According to r2SCAN meta-GGA, La-substituted Al0.83Sc0.17N in the zinc blende structure, with a La cation site fraction of 2.08% (stress-free, Al39Sc8LaN48 SQS supercell, one configuration) (remark: not checked against measurements) has a lattice constant a of 4.478 Å.
At the RPBE//r²SCAN+rVV10 level, the ligand transfer F* + HCl → Cl* + HF, which hands Cl to a top Hf atom (originally bonded to 5 F and 3 O) on fluorinated m-HfO2(-111) with 18.3 F/nm² (1.31 nm² slab cell) (remark: not checked against measurements; the starting site has a lower form; the surface is metastable, as it has a lower form) shows an adsorption energy before reaction (negative if bound) of 0.25 eV.
According to DFT-LDA, a stack of α-In2Se3-type Ga2Se3 (fourfold side up), α-In2Se3-type Ga2Se3 (fourfold side down) and α-In2Se3-type Ga2Se3 (fourfold side down) (bottom to top) in AcBbA BaAcB AbBcA stacking (stacking listed bottom to top, anions in uppercase) (remark: not checked against measurements; rough, as the gap is nearly or fully closed; the LDA lacks long-range dispersion) has an interlayer binding energy (per interface) of 9.51 meV/Å².
According to r2SCAN meta-GGA, defect complex of an oxygen vacancy and an added hydrogen atom near the a-Al2O3/a-In3GaZn2O8 heterointerface (depth in a-Al2O3 = 0.4 Å, relative to interface 2) (remark: one site in one model; a nearby site is lower; a lower state of another sort isn't counted; includes a wider rearrangement of the stack; a lower structure may be missing; the passivant doesn't stay bonded at the defect; its depth differs with its charge; not checked against measurements) has a binding energy (positive if bound) relative to a free H atom (Fermi level at the VBM of amorphous In3GaZn2O8) of 3.70 eV, a binding energy (positive if bound) relative to a free H atom (Fermi level at mid-gap of amorphous In3GaZn2O8) of 3.11 eV and a binding energy (positive if bound) relative to a free H atom (Fermi level at the CBM of amorphous In3GaZn2O8) of 2.52 eV.
At the r²SCAN with HSE06 band edges level, a scandium atom occupying a zirconium lattice site in monoclinic zirconium oxide (using elemental reference phases for the atomic chemical potentials) (remark: not checked against measurements) shows a formation energy with Fermi level in mid gap of 0.96 eV and a most stable charge with Fermi level in mid gap of -1 e.
At the rev-vdW-DF2 level, NH2 adsorbed on Ru(0001) precovered with 1.9 (Cp) per nm² (1.59 nm² cell) shows a shortest bond from adsorbate N to surface Ru of 2.12 Å and a N-H bond length within the adsorbate of 1.03 Å.
According to scalar-relativistic r²SCAN, the He + Mn system (two neutral atoms in free space) (for the lowest-energy unrestricted determinant found) (remark: spin-contaminated, so the true ground state's may differ) has a net number of unpaired spins (1.1 Å apart) of 3.
At the r²SCAN ΔSCF on r²SCAN+rVV10 geometries level, a surface Ru atom (bonded to 6 Al and 4 Ru, and to S of the adsorbate; 0.1 Å above the adsorbate-free surface's top heavy atom; one of 2 alike) beside intact adsorbed EtSH on clean RuAl(110) (areal coverage of 1.00 per square nanometer) (remark: its lab check passed, but had no case like this; its calibration, in a metal, may not carry over; at best metastable, as a reacted form is lower) shows a core-level Ru 3d5/2 binding energy (from the Fermi level, calibrated to one measured line) of 278.89 eV.
At the ωB97M(2)//PBE0-D3(BJ) level, the gas-phase reaction Cd(NEtMe)2 → CdH(NEtMe) + MeN=CHMe (remark: not checked against measurements) shows an activation enthalpy at 298 K (one step) of 169.5 kJ/mol.
According to a collision-limit estimate on ωB97M-V//PBE0-D3(BJ), the gas-phase reaction InCl2(dmae) → InCl2 + dmae (dmae: 2-dimethylaminoethoxo) (remark: not checked against measurements) has a log10 of an upper bound on the high-pressure rate constant in s⁻¹ (200 °C) of -22.6, a log10 of an upper bound on the high-pressure rate constant in s⁻¹ (300 °C) of -15.1 and a log10 of an upper bound on the high-pressure rate constant in s⁻¹ (400 °C) of -9.8.
According to r²SCAN-D4/SMD//B3LYP-D4 with no outer waters, the aqueous conversion of [TiF3(OH)2]⁻ (trigonal bipyramidal, singlet) to [TiF3(OH)2(H2O)]⁻ (octahedral, singlet) (atom balance closed with H2O(liq)) (remark: not checked against measurements) has a standard Gibbs energy change at 25 °C of 6.8 kJ/mol.
According to ωB97X-D3(BJ), the gas-phase silylation RhCl3 + SiH4 → Rh(SiH3)Cl2 + HCl (remark: a ground state's spin is unsure) has a reaction entropy at 298 K and 1 bar of 22.6 J/(mol K) and a zero-point contribution to the reaction enthalpy of -0.8 kJ/mol.
According to r2SCAN meta-GGA, Ca- and Nb-codoped o-ZrO2 (Pca2₁), Ca at 3.12% and Nb at 6.25% of the cation sublattice (fully relaxed, one Zr29Nb2CaO64 special quasirandom structure (SQS), single-domain, x_1 along the long axis and x_3 along P, with P referenced to fluorite) (remark: not checked against measurements) has an elastic constant C11 of 333 GPa, an elastic constant C22 of 374 GPa, an elastic constant C33 of 368 GPa, an elastic constant C23 of 121 GPa, an elastic constant C13 of 96 GPa and an elastic constant C12 of 126 GPa.
According to rev-vdW-DF2//r²SCAN+rVV10, the etch step (*O)3Si(CH3) + H2O(g) → (*O)2Si(CH3)(OH) + *OH (H2O breaking the Si-O back bond) on a-SiO2 with a surface Si-CH3 concentration of 4.1 × 10¹⁴ cm⁻² (Si site, reactant r(Si-O) = 1.61, 1.64, 1.66 Å and r(Si-C) = 1.84 Å, rupture of the 1.66 Å bond, A_cell = 1.45 nm²) (remark: not checked against measurements; one patch of a glass that a learned potential made; one site of one small amorphous model) has an adsorption energy before reaction (negative if bound) of -0.40 eV and a reaction energy (from the separated reactants to the product, at the best site found) of -1.36 eV.
At the r²SCAN + transition-state theory level, H interstitial in amorphous In-Ga-Zn-O (In:Ga:Zn = 1:4:1) (model 6 (174 atoms/cell)) (remark: a learned potential made the glass; the activation energy is too high, to judge by measurements) shows an activation energy of the defect's diffusivity (charge +1, 100 to 400 °C) of 1.46 eV and a log10 of the diffusivity's Arrhenius prefactor in cm²/s (charge +1, 100 to 400 °C) of -0.7.
According to transition-state theory on HSE06-D3(BJ)//r²SCAN+rVV10, (ethylcyclopentadienyl)(pyrrolyl)ruthenium adsorbed on amorphous Al2O3 with 7.2 OH per 100 Å² of surface (in-plane cell area 1.11 nm²) (remark: not checked against measurements; one patch of a glass that a learned potential made; the slab has a lower form) has a Arrhenius activation energy of molecular desorption (250 °C) of 1.94 eV, a log10 of the rate constant of molecular desorption in s⁻¹ (150 °C) of -4.1, a log10 of the rate constant of molecular desorption in s⁻¹ (250 °C) of 0.3, a log10 of the rate constant of molecular desorption in s⁻¹ (350 °C) of 3.3 and a log10 of the rate constant of molecular desorption in s⁻¹ (450 °C) of 5.4.
According to r²SCAN+rVV10, Pd_5 supported on CH3-passivated Si(111), every top-layer Si atom capped by a single CH3 (lowest-energy structure found, unreacted with the surface) (remark: this method missed its lab check; may include a change of the surface itself; a much lower form may have been missed; rests on an intact structure that is metastable against reacting with the surface) has an energy to split into adsorbed clusters of 3 and 2 atoms of 2.48 eV.
At the r²SCAN+rVV10 level, an isolated Ar atom on free-standing pristine single-layer 1H-MoSe2 (translocation transition state) shows a net spin moment of 0.00 μB.
According to HSE06 (relaxed in HSE06) + transition-state theory with r²SCAN prefactors, oxygen vacancy (V_O) in amorphous indium zinc oxide with In:Zn = 5:1 (model 1 (174 atoms/cell)) (remark: a learned potential made the glass; not checked against measurements) has a log10 of the defect's diffusivity in cm²/s (at 100 °C, Fermi level at the conduction band minimum, with trapping at charge 0) of -18.0, a log10 of the defect's diffusivity in cm²/s (at 200 °C, Fermi level at the conduction band minimum, with trapping at charge 0) of -14.7, a log10 of the defect's diffusivity in cm²/s (at 300 °C, Fermi level at the conduction band minimum, with trapping at charge 0) of -12.4 and a log10 of the defect's diffusivity in cm²/s (at 400 °C, Fermi level at the conduction band minimum, with trapping at charge 0) of -10.9.
At the r²SCAN+rVV10 level, the reaction Zr(NMe2)4 → Zr(NMe2)3* + NMe2* (Zr(NMe2)4 = tetrakis(dimethylamido)zirconium) at a full inhibitor layer of bis(dimethylamino)dimethylsilane (bound by SiMe2(NMe2)2 → SiC4H12N* + C2H6N*; 1.3 per nm²) on bare W(110) (1.48 nm² cell) (remark: not checked against measurements; a product has no bond to the surface, and might desorb; includes a rearrangement of the surface; the inhibitors move aside, over an unknown barrier) shows a reaction energy (from the separated reactants to the adsorbed products) of -0.72 eV.
At the HSE06 ΔSCF on r²SCAN geometries level, Al on Ga's site next to interstitial O in InGaZnO4 [P2/m] (Ga and Zn ordered in rows, charge +2, atom: Zn with 5 O at 1.94 to 2.29 Å, 2.8 Å from the defect) (remark: such values missed their lab check, which had only other elements) shows a core-level Zn 2p binding-energy shift (relative to the perfect crystal) of 1.09 eV.
According to HSE06 hybrid DFT, HfO2, tetragonal, S.G. P42/nmc, 12.5% of cation sites occupied by Ce (stress-free, Hf28Ce4O64 SQS supercell, one configuration) (remark: not checked against measurements; the tetragonal cell is distorted, and is tetragonal only on average) has a shortest edge of the pseudocubic cell of 5.138 Å, a middle edge of the pseudocubic cell of 5.144 Å and a longest edge of the pseudocubic cell of 5.171 Å.
According to DFT-LDA, Sc- and F-doped o-ZrO2 (Pca2₁), Sc on 3.12% of cation sites and F on 1.56% of anion sites (fully relaxed, one Zr31ScO63F special quasirandom structure (SQS), single-domain, x_1 along the long axis and x_3 along P, with P referenced to fluorite) (remark: not checked against measurements) has a piezoelectric constant d33 of -3.3 pm/V, a piezoelectric constant d31 of -0.7 pm/V, a piezoelectric constant d32 of -2.9 pm/V, a piezoelectric constant d15 of -2.1 pm/V, a piezoelectric constant d24 of 8.6 pm/V and a piezoelectric constant d33,f of a clamped film (along c) of -4.54 pm/V.
According to r²SCAN+rVV10, rock-salt Al0.75Sc0.25N doped with 2.08 at.% Gd (cation basis) (stress-free, Al35Sc12GdN48 SQS supercell, one configuration) has an effective coordination number of N of 5.8 and a mean bond length of N of 2.084 Å.
At the r²SCAN-D4/SMD//B3LYP-D4 level, the aqueous cleavage of the Si-Si bond of Si(SiH3)F2-SiH3 (a cluster model of silicon) by HO2⁻ (keeping its O-O bond) (3 further explicit waters, etchant at 1 mol/L, associative path) (remark: this method missed its lab check; the change with temperature is unreliable; rough, as its top isn't a saddle) shows a log10 of the Eyring rate per bond in s⁻¹ (80 °C, 1 mol/L of etchant) of 3.3.
At the HSE06 hybrid DFT level, the oxygen interstitial neighboring a boron atom occupying a carbon lattice site in 4H-carborundum (4H, C(k) site, q = +2, S = 1/2, approx. Cs symmetry) shows a net spin on all the B atoms of 0.28 electrons, a net spin on all the C atoms of 0.35 electrons, a net spin on all the O atoms of 0.12 electrons and a net spin on all the Si atoms of 0.25 electrons.
At the optB88-vdW//r²SCAN+rVV10 level, the reaction Ru(chd)(CO)3 → C9H7O3Ru* + H* (by C-H scission, on the surface's metal atoms; Ru(chd)(CO)3 = tricarbonyl(1,3-cyclohexadiene)ruthenium) at a full inhibitor layer of bis(dimethylamino)dimethylsilane (bound by SiMe2(NMe2)2 → SiC4H12N* + C2H6N*; 1.1 per nm²), less one molecule per cell, on clean TiN(100) (in-plane cell area 1.78 nm²) (remark: not checked against measurements; other bonds change too) shows a reaction energy (from the separated reactants to the adsorbed products) of -0.21 eV.
According to r²SCAN+rVV10, a neutral Ga atom on Al's site in clean Al-adatom-reconstructed AlN(0001)-2×2 (A_cell = 1.00 nm²) (remark: this method missed its lab check) has a segregation energy from the fifth atomic layer to an adatom's place (negative if favourable) of -2.46 eV, a segregation energy from the fifth atomic layer to the top atomic layer (a site that bears an adatom) (negative if favourable) of -0.84 eV, a segregation energy from the fifth atomic layer to the top atomic layer (a threefold site) (negative if favourable) of -0.32 eV and a segregation energy from the fifth atomic layer to the third atomic layer (negative if favourable) of -0.01 eV.
At the CCSD(T)//ωB97X-D3(BJ) level, the gas-phase ion-pair formation e⁻ + SiCl2(NCMe) → SiCl(NCMe)⁺ + Cl⁻ + e⁻ (NCMe: acetonitrile) (remark: not checked against measurements) shows a thermochemical threshold energy at 0 K of 6.63 eV.
According to r2SCAN meta-GGA, an O atom (of a hydroxyl; neighbours Zn at 2.03 Å (which has 4 O), In at 2.16 Å (5 O); H at 1.018 Å; 1.02 Å from the defect) at interstitial H (charge -1; as a hydroxyl; nearest metals Zn at 2.3 Å, In at 2.6 Å, In at 2.8 Å, Zn at 2.9 Å and In at 2.9 Å) in amorphous multicomponent oxide with In, Ga and Zn cations in a mole ratio of 5:1:6 (remark: not checked against measurements; a learned potential made the glass; it may ionize in a larger cell; metals trap two of the electrons, and in HSE06 such forms are almost never as stable as charge +1; without the cell's charged background, about 0.2 eV higher per unit of positive charge; with the core hole its sign may differ) has an initial-state O 1s binding-energy shift (relative to its element's mean in the defect-free film) of 0.32 eV and an initial-state O 1s binding-energy shift (relative to the same atom without the defect) of 0.49 eV.
At the r²SCAN-D4//PBE0-D3(BJ) level, the gas-phase reaction Al(N(CH3)2)2(EtCp) → Al(cyclo[C(CH2CH2)CHCHCHCH])(N(CH3)2) + HN(CH3)2 (remark: the same calculation in ωB97M-V missed its lab check on main-group barriers; a bond opens before this saddle, over an unknown barrier) shows an activation enthalpy at 298 K (one step) of 143.2 kJ/mol.
At the DFT-LDA level, a 3-layer WS2 slab with the stacking sequence AbA BcB CbC (stacking listed bottom to top, anions in uppercase) (remark: not checked against measurements) shows a spacing between the facing atomic planes of layers 1 and 2 (from the bottom) of 2.939 Å and a spacing between the facing atomic planes of layers 2 and 3 (from the bottom) of 2.944 Å.